{"formula": "Si-doped BAs (F-43m, 5.7×10²⁰ cm⁻³, 1.56% of As sites substituted)", "case": "regularly spaced neutral dopants, constrained to the pristine r2SCAN cell, no SO coupling", "xc": "TASK on r2SCAN geometries", "remark": "not checked against measurements", "penetration of the Fermi level into the valence band of the impurity-free host with as many holes in a uniform negative background [eV]": 0.285}
{"formula": "Hg-doped InSb (F-43m, 4.5×10²⁰ cm⁻³, 3.12% of In sites substituted)", "case": "periodic dopant array, charge state q = 0, cell fixed to the undoped r2SCAN+rVV10 lattice, no SOC", "xc": "DFT (r2SCAN)", "remark": "not checked against measurements", "penetration of the Fermi level into the valence band of the impurity-free host with as many holes in a uniform negative background [eV]": 0.199}
{"formula": "Zn-doped GaP (F-43m, 3.9×10²⁰ cm⁻³, 1.56% of Ga sites substituted)", "case": "regularly spaced neutral dopants, constrained to the pristine r2SCAN cell, no SO coupling", "xc": "DFT (r2SCAN)", "remark": "not checked against measurements", "penetration of the Fermi level into the valence band of the impurity-free host with as many holes in a uniform negative background [eV]": 0.137}
{"formula": "2H-WSe2 (space group P63/mmc) with P replacing 1% of the Se atoms (3.2×10²⁰ cm⁻³)", "case": "ordered uncharged dopants in a bulk layered crystal, r2SCAN+rVV10-optimized lattice of the undoped material, spin-orbit effects ignored", "xc": "LAK on r2SCAN+rVV10 geometries", "remark": "not checked against measurements", "Fermi level depth below the valence band maximum (undoped host, rigid-band approximation, same hole concentration) [eV]": 0.207, "D(E_F) for rigid bands of the pure host at matched hole density [per eV per cm³]": 2.4e+21}
{"formula": "bulk ZnTe (F-43m) in which P substitutes for 6.25% of the Te (N_P = 1.1×10²¹ cm⁻³)", "case": "periodic dopant array, charge state q = 0, cell fixed to the undoped r2SCAN+rVV10 lattice, no SOC", "xc": "HSE06 on r2SCAN geometries", "remark": "not checked against measurements", "Fermi level depth below the valence band maximum (undoped host, rigid-band approximation, same hole concentration) [eV]": 0.255, "D(E_F) for rigid bands of the pure host at matched hole density [per eV per cm³]": 6.8e+21}
{"formula": "2H-MoS2 (space group P63/mmc) with Sb replacing 1% of the S atoms (3.7×10²⁰ cm⁻³)", "case": "ordered uncharged dopants in a bulk layered crystal, r2SCAN+rVV10-optimized lattice of the undoped material, spin-orbit effects ignored", "xc": "TASK on r2SCAN+rVV10 geometries", "remark": "not checked against measurements", "Fermi level depth below the valence band maximum (undoped host, rigid-band approximation, same hole concentration) [eV]": 0.252, "D(E_F) for rigid bands of the pure host at matched hole density [per eV per cm³]": 2.2e+21}
{"formula": "ZnSe (F-43m) with P on 3.12% of the Se sites (6.9×10²⁰ cm⁻³)", "case": "periodic array of neutral dopants, at the undoped r2SCAN lattice, no spin-orbit coupling", "xc": "HSE06 on r2SCAN geometries", "remark": "not checked against measurements", "Fermi level depth below the valence band maximum (undoped host, rigid-band approximation, same hole concentration) [eV]": 0.147, "D(E_F) for rigid bands of the pure host at matched hole density [per eV per cm³]": 7.1e+21}
{"formula": "BAs (F-43m) with Ge on 3.12% of the As sites (1.1×10²¹ cm⁻³)", "case": "periodic array of neutral dopants, at the undoped r2SCAN lattice, no spin-orbit coupling", "xc": "DFT (r2SCAN)", "remark": "not checked against measurements", "penetration of the Fermi level into the valence band of the impurity-free host with as many holes in a uniform negative background [eV]": 0.390}
{"formula": "2H-MoS2 (space group P63/mmc) with Ta replacing 3.12% of the Mo atoms (5.8×10²⁰ cm⁻³)", "case": "ordered uncharged dopants in a bulk layered crystal, r2SCAN+rVV10-optimized lattice of the undoped material, spin-orbit effects ignored", "xc": "HSE06 on r2SCAN+rVV10 geometries", "remark": "not checked against measurements", "penetration of the Fermi level into the valence band of the impurity-free host with as many holes in a uniform negative background [eV]": 0.356}
{"formula": "AlSb (F-43m) with Mg on 3.12% of the Al sites (5.4×10²⁰ cm⁻³)", "case": "periodic array of neutral dopants, at the undoped r2SCAN+rVV10 lattice, no spin-orbit coupling", "xc": "TASK on r2SCAN geometries", "remark": "not checked against measurements", "Fermi level depth below the valence band maximum (undoped host, rigid-band approximation, same hole concentration) [eV]": 0.181, "D(E_F) for rigid bands of the pure host at matched hole density [per eV per cm³]": 4.5e+21}
{"formula": "heavily doped Ge (Fd-3m) with V substituting for 0.781% of the host atoms (3.4×10²⁰ cm⁻³)", "case": "periodic arrangement of neutral dopant atoms, undoped bulk r2SCAN cell dimensions, without spin-orbit coupling, E_CBM evaluated at L", "xc": "DFT (r2SCAN)", "remark": "not checked against measurements", "depth of the Fermi level below the VBM [eV]": 0.177, "Fermi level position below the conduction band minimum [eV]": 0.716}
{"formula": "BP (F-43m) with Si on 1.56% of the P sites (6.7×10²⁰ cm⁻³)", "case": "periodic array of neutral dopants, at the undoped r2SCAN lattice, no spin-orbit coupling", "xc": "HSE06 on r2SCAN geometries", "remark": "not checked against measurements", "Fermi level depth below the valence band maximum (undoped host, rigid-band approximation, same hole concentration) [eV]": 0.228, "D(E_F) for rigid bands of the pure host at matched hole density [per eV per cm³]": 4.5e+21}
{"formula": "P-doped CdTe (F-43m, 9.0×10²⁰ cm⁻³, 6.25% of Te sites substituted)", "case": "periodic dopant array, charge state q = 0, cell fixed to the undoped r2SCAN+rVV10 lattice, no SOC", "xc": "DFT (r2SCAN)", "remark": "not checked against measurements", "penetration of the Fermi level into the valence band of the impurity-free host with as many holes in a uniform negative background [eV]": 0.196}
{"formula": "Mn-doped InP (F-43m, 6.1×10²⁰ cm⁻³, 3.12% of In sites substituted)", "case": "neutral dopants in periodic images, cell of undoped host at r2SCAN+rVV10, -43m, no SOC", "xc": "TASK on r2SCAN geometries", "remark": "not checked against measurements", "penetration of the Fermi level into the valence band of the impurity-free host with as many holes in a uniform negative background [eV]": 0.182}
{"formula": "GaSb (F-43m) with Si on 1.56% of the Sb sites (2.7×10²⁰ cm⁻³)", "case": "periodic array of neutral dopants, at the undoped r2SCAN+rVV10 lattice, no spin-orbit coupling", "xc": "LAK on r2SCAN geometries", "remark": "not checked against measurements", "Fermi level depth below the valence band maximum (undoped host, rigid-band approximation, same hole concentration) [eV]": 0.164, "D(E_F) for rigid bands of the pure host at matched hole density [per eV per cm³]": 2.6e+21}
{"formula": "InAlP2 (space group P-4m2) in which Mg replaces 3.12% of the Al atoms (3.4×10²⁰ cm⁻³)", "case": "ordered-alloy model without spin-orbit coupling, periodic arrangement of neutral dopant atoms, undoped bulk r2SCAN cell dimensions", "xc": "LAK on r2SCAN geometries", "remark": "not checked against measurements", "penetration of the Fermi level into the valence band of the impurity-free host with as many holes in a uniform negative background [eV]": 0.141}
{"formula": "InAlP2 (P-4m2) with C on 3.12% of the P sites (6.8×10²⁰ cm⁻³)", "case": "ordered alloy, periodic array of neutral dopants, at the undoped r2SCAN lattice, no spin-orbit coupling", "xc": "HSE06 on r2SCAN geometries", "remark": "not checked against measurements", "depth of the Fermi level below the VBM [eV]": 0.226, "Fermi level position below the conduction band minimum [eV]": 2.452}
{"formula": "InAlP2 (space group P-4m2) in which Be replaces 6.25% of the Al atoms (6.8×10²⁰ cm⁻³)", "case": "ordered-alloy model without spin-orbit coupling, periodic arrangement of neutral dopant atoms, undoped bulk r2SCAN cell dimensions", "xc": "TASK on r2SCAN geometries", "remark": "not checked against measurements", "Fermi level depth below the valence band maximum (undoped host, rigid-band approximation, same hole concentration) [eV]": 0.220, "D(E_F) for rigid bands of the pure host at matched hole density [per eV per cm³]": 6.5e+21}
{"formula": "Zn-doped InSb (F-43m, 9.0×10²⁰ cm⁻³, 6.25% of In sites substituted)", "case": "periodic dopant array, charge state q = 0, cell fixed to the undoped r2SCAN+rVV10 lattice, no SOC", "xc": "DFT (r2SCAN)", "remark": "not checked against measurements", "Fermi level depth below the valence band maximum (undoped host, rigid-band approximation, same hole concentration) [eV]": 0.307, "D(E_F) for rigid bands of the pure host at matched hole density [per eV per cm³]": 4.8e+21}
{"formula": "bulk AlP (F-43m) in which Be substitutes for 6.25% of the Al (N_Be = 1.5×10²¹ cm⁻³)", "case": "regularly spaced neutral dopants, constrained to the pristine r2SCAN cell, no SO coupling", "xc": "HSE06 on r2SCAN geometries", "remark": "not checked against measurements", "Fermi level depth below the valence band maximum (undoped host, rigid-band approximation, same hole concentration) [eV]": 0.216, "D(E_F) for rigid bands of the pure host at matched hole density [per eV per cm³]": 1e+22}
{"formula": "SiGe (F-43m) with V on 1.56% of the Ge sites (3.7×10²⁰ cm⁻³)", "case": "ordered alloy, periodic array of neutral dopants, at the undoped r2SCAN lattice, no spin-orbit coupling", "xc": "LAK on r2SCAN geometries", "remark": "not checked against measurements", "depth of the Fermi level below the VBM [eV]": 0.142, "Fermi level position below the conduction band minimum [eV]": 1.299}
{"formula": "Si3Ge (P-4m2) with Al on 0.521% of the Si sites (1.9×10²⁰ cm⁻³)", "case": "ordered alloy, periodic array of neutral dopants, site beside 2 Si and 2 Ge, at the undoped r2SCAN lattice, site symmetry mm2, no spin-orbit coupling", "xc": "LAK on r2SCAN geometries", "remark": "not checked against measurements; another form is close in energy, and other methods may prefer it", "Fermi level depth below the valence band maximum (undoped host, rigid-band approximation, same hole concentration) [eV]": 0.120, "D(E_F) for rigid bands of the pure host at matched hole density [per eV per cm³]": 2.6e+21}
{"formula": "Zn-doped GaP (F-43m, 7.7×10²⁰ cm⁻³, 3.12% of Ga sites substituted)", "case": "regularly spaced neutral dopants, constrained to the pristine r2SCAN cell, no SO coupling", "xc": "DFT (r2SCAN)", "remark": "not checked against measurements", "penetration of the Fermi level into the valence band of the impurity-free host with as many holes in a uniform negative background [eV]": 0.215}
{"formula": "cubic BN (F-43m) with C at 3.12% of the N positions and a dopant density of 2.7 × 10²¹ /cm³", "case": "neutral dopants in a periodic supercell, lattice constants fixed at the undoped r2SCAN values, -43m site symmetry, without SOC", "xc": "HSE06 on r2SCAN geometries", "remark": "not checked against measurements; another form is close in energy, and other methods may prefer it", "Fermi level depth below the valence band maximum (undoped host, rigid-band approximation, same hole concentration) [eV]": 0.330, "D(E_F) for rigid bands of the pure host at matched hole density [per eV per cm³]": 1.2e+22}
{"formula": "Hg-doped InAs (F-43m, 5.6×10²⁰ cm⁻³, 3.12% of In sites substituted)", "case": "periodic dopant array, charge state q = 0, cell fixed to the undoped r2SCAN+rVV10 lattice, no SOC", "xc": "DFT (r2SCAN)", "remark": "not checked against measurements", "depth of the Fermi level below the VBM [eV]": 0.171, "Fermi level position below the conduction band minimum [eV]": 0.234}